Computed values

| compound | symmetry | case | theory | result |
|---|---|---|---|---|
| trigonal Co6Ta3AsP5 | #159 | pair in the far arrangement | PBEsol+DMFT | largest lasting moment of a d shell in the paramagnet 0.109 μB; largest instantaneous moment of a d shell 1.361 μB |
| tetragonal Al2Rh4FeMn | #123 | - | PBEsol+DMFT | largest lasting moment of a d shell in the paramagnet 3.931 μB; largest instantaneous moment of a d shell 4.042 μB |
| rhombohedral MoZr2Hf2C5 | #160 | - | PBEsol+DMFT | largest lasting moment of a d shell in the paramagnet 0.112 μB; largest instantaneous moment of a d shell 1.746 μB |
| hexagonal NiCoLa | #187 | neutral N interstitial defect, supercell size: 24 atoms | PBEsol+DMFT | largest lasting moment of a d shell in the paramagnet 0.652 μB; largest instantaneous moment of a d shell 1.577 μB |
| Cu2Sb-type AlMnGe | #129 | substitutional Fe on the Ge site, 1 in every 8 substituted | PBEsol+DMFT | largest lasting moment of a d shell in the paramagnet 1.996 μB; largest instantaneous moment of a d shell 2.616 μB |
| tetragonal Ni4BC | #97 | - | PBEsol+DMFT | largest lasting moment of a d shell in the paramagnet 0.055 μB; largest instantaneous moment of a d shell 1.043 μB; mass enhancement of the quasiparticles 1.331 |
| triclinic Mn2MgP2O8F2 | #1 | neutral F vacancy (next to 1 Mg and 1 Mn), supercell size: 30 atoms | PBEsol+DMFT | largest lasting moment of a d shell in the paramagnet 4.841 μB; largest instantaneous moment of a d shell 4.856 μB |
| rhombohedral Mn2K3O8 | #166 | neutral K vacancy (6-fold site), supercell size: 26 atoms | PBEsol+DMFT | largest lasting moment of a d shell in the paramagnet 0.530 μB; largest instantaneous moment of a d shell 1.802 μB |
| half-Heusler PtTiGe | - | substitutional Zr on the Pt site, 1 in every 8 substituted | PBEsol+DMFT | largest lasting moment of a d shell in the paramagnet 0.404 μB; largest instantaneous moment of a d shell 1.600 μB |
| tetragonal BiGaPd2Ti2 (110) surface | #122 | 6.5 Å slab | PBEsol+DMFT | largest lasting moment of a d shell in the paramagnet 0.834 μB; largest instantaneous moment of a d shell 1.800 μB; mass enhancement of the quasiparticles 1.448 |
| tetragonal Pt5Co3Fe2 | #123 | substitutional Ir on the Pt site (site 1 of 3), dopant: Ir, 20% | PBEsol+DMFT | largest lasting moment of a d shell in the paramagnet 2.485 μB; largest instantaneous moment of a d shell 2.753 μB |
| MnMoV2 | - | (110)-oriented film, roughly 8 Å in thickness, outermost Mn sites occupied by Hf | PBEsol+DMFT | largest lasting moment of a d shell in the paramagnet 0.340 μB; largest instantaneous moment of a d shell 1.956 μB; mass enhancement of the quasiparticles 1.217 |
| tetragonal Ni5ZrAs | #123 | substitutional Ga on the As site, 1 in every 4 substituted | PBEsol+DMFT | largest lasting moment of a d shell in the paramagnet 0.043 μB; largest instantaneous moment of a d shell 1.023 μB |
| cubic AlCoRh2 (110) surface | #225 | 4.2 Å slab | PBEsol+DMFT | largest lasting moment of a d shell in the paramagnet 1.800 μB; largest instantaneous moment of a d shell 1.999 μB |
| GdCoC | P42/mmc | - | PBEsol+DMFT | largest lasting moment of a d shell in the paramagnet 0.620 μB; largest instantaneous moment of a d shell 1.528 μB |
| hexagonal Mn6BGe2 | #189 | neutral Mn vacancy (13-fold site), supercell size: 27 atoms | PBEsol+DMFT | largest lasting moment of a d shell in the paramagnet 2.967 μB; largest instantaneous moment of a d shell 3.267 μB |
| orthorhombic Cu3BaO4 | #65 | - | PBEsol+DMFT | largest lasting moment of a d shell in the paramagnet 0.456 μB; largest instantaneous moment of a d shell 0.909 μB |
| rhombohedral Ta2NbV2C5 | #166 | - | PBEsol+DMFT | largest lasting moment of a d shell in the paramagnet 0.198 μB; largest instantaneous moment of a d shell 1.772 μB |
| trigonal AlFeF6 | #163 | neutral antisite Al on the Fe sublattice, supercell size: 48 atoms | PBEsol+DMFT | largest lasting moment of a d shell in the paramagnet 4.815 μB; largest instantaneous moment of a d shell 4.832 μB |
| NbMnAu2 | P4/mmm | neutral B interstitial, 32-atom cell | PBEsol+DMFT | largest lasting moment of a d shell in the paramagnet 3.675 μB; largest instantaneous moment of a d shell 3.789 μB |
| hexagonal VB2 | - | substitutional Al on the B site, 1 in every 16 substituted | PBEsol+DMFT | largest lasting moment of a d shell in the paramagnet 0.149 μB; largest instantaneous moment of a d shell 1.776 μB |
| cubic AlNi7 | #225 | neutral Ni vacancy (next to 12 Ni), supercell size: 32 atoms | PBEsol+DMFT | largest lasting moment of a d shell in the paramagnet 0.276 μB; largest instantaneous moment of a d shell 1.054 μB |
| tetragonal ZnNi4 (110) surface | #87 | 11.7 Å slab | PBEsol+DMFT | largest lasting moment of a d shell in the paramagnet 0.546 μB; largest instantaneous moment of a d shell 1.004 μB; mass enhancement of the quasiparticles 2.301 |
| cubic AlNiRuMn (110) surface | #216 | 4.1 Å slab | PBEsol+DMFT | largest lasting moment of a d shell in the paramagnet 3.695 μB; largest instantaneous moment of a d shell 3.833 μB |
| NbFe2Te3 | P21/m | - | PBEsol+DMFT | largest lasting moment of a d shell in the paramagnet 2.361 μB; largest instantaneous moment of a d shell 2.627 μB |
| cubic TiTlCs2Cl6 | #225 | substitutional Zr on the Ti site, 1 in every 4 substituted | PBEsol+DMFT | largest lasting moment of a d shell in the paramagnet 0.995 μB; largest instantaneous moment of a d shell 1.342 μB |
| monoclinic Ni3PdCo4 | #12 | neutral Pd vacancy, supercell size: 32 atoms | PBEsol+DMFT | largest lasting moment of a d shell in the paramagnet 1.313 μB; largest instantaneous moment of a d shell 1.784 μB |
| rhombohedral NiCo2V (0001) surface | #166 | 6.0 Å slab | PBEsol+DMFT | largest lasting moment of a d shell in the paramagnet 0.499 μB; largest instantaneous moment of a d shell 2.041 μB; mass enhancement of the quasiparticles 1.796 |
| A15 AuNb3 | - | substitutional Pb on the Nb site, 1 in every 24 substituted | PBEsol+DMFT | largest lasting moment of a d shell in the paramagnet 0.208 μB; largest instantaneous moment of a d shell 1.761 μB |
| TiFe4Zn | F-43m | Ga substituting for Zn, 1 in 4 | PBEsol+DMFT | largest lasting moment of a d shell in the paramagnet 1.123 μB; largest instantaneous moment of a d shell 2.062 μB |
| tetragonal Ni4Co4Mn | #139 | - | PBEsol+DMFT | largest lasting moment of a d shell in the paramagnet 3.152 μB; largest instantaneous moment of a d shell 3.420 μB |
| tetragonal TcCaSrBaO6 | #82 | - | PBEsol+DMFT | largest lasting moment of a d shell in the paramagnet 0.724 μB; largest instantaneous moment of a d shell 1.753 μB; mass enhancement of the quasiparticles 1.635 |